- orthorhombic GaTiAsO6 (Pna2_1): r²SCAN+rVV10 magnetic moment 0.0 μB per atom
- SrCr4N4 (I4/m), j: 0.64, double counting: fixed, bands: r2scan, kelvin: 600: r²SCAN+DMFT at 600 K with J = 0.64 eV and a fixed double counting magnetic ions' share of the states at the poorer edge of the gap by DMFT, taken as 0 if there is no gap or a wide band sets it 0.00 %
- Sr5PtC2S2 (Cm): r2SCAN density 4.26 g/cm³, energy above competing phases 70 meV/atom, cohesive energy 4.76 eV/atom, states at Fermi level 0.18 per eV per atom
- orthorhombic Ni3IrO5 (Pmn2_1): r²SCAN+U calculated band gap 0.0 eV
- NiSO4·H2O (C2/c): r²SCAN+rVV10 density 3.44 g/cm³, energy above competing phases -33 meV/atom, cohesive energy 4.34 eV/atom; vs experimental value: density 3.357 g/cm³ (monoclinic, 293 K, X-ray density, powder X-ray diffraction)
- Th2TeS (P63/mmc), compare: mixture: LDA volume in LDA 26.13 Å³ per atom, formation energy in LDA -1.546 eV per atom
- hexagonal Mg3B6C8 (P6_3): HSE06 calculated least direct gap 1.81 eV
- hexagonal In2GaVO6 (P-6m2): r2SCAN volume 12 Å³ per atom